First-principles data

Formula	Space group	Case	Method	Remark	Defect formation energy [eV]
ordered Sn0.25Ge0.625Si0.125	Pm, monoclinic	V_Sn (q = 0) center (next to 2 Ge and 2 Si), 32-atom cell, μi = μi(pure element)	LDA	doubtful: it includes the strain energy of another functional's geometry	3.1
Co13Pd	Cm	neutral Co vacancy (site 3 of 13), 42-atom cell, Pd-rich	MACE-MPA-0 (machine-learned potential)	-	1.9
NpAl3	Pm-3m	neutral Al vacancy, 32-atom cell, Al-rich	PET-OMat-S (machine-learned potential)	not the ground state	1.8
CaAg4Al8Si	P4mm, tetragonal	Si_Ag (q = 0) center (site 2 of 4), 28-atom cell, μi = μi(pure element)	SevenNet-0 (machine-learned potential)	-	0.1
Co5NiCu2	Pmm2	neutral Co-on-Cu antisite (next to 10 Co and 2 Cu), 32-atom cell, from the pure elements	GGA-PBEsol	-	-0.4
Mo5CuAl2	P-4m2, tetragonal	V_Al (q = 0) center, 32-atom cell, μi = μi(pure element)	PET-OMat-S (machine-learned potential)	-	3.3
Au3Ag5In4	P3m1, trigonal	V_In (q = 0) center (site 3 of 4), 48-atom cell, μi = μi(pure element)	GGA-PBEsol	-	0.1
ScHf2ZrN4	P2/m, monoclinic	V_Hf (q = 0) center (site 1 of 2), 32-atom cell, μi = μi(pure element)	SG4	doubtful: it includes the strain energy of another functional's geometry	3.9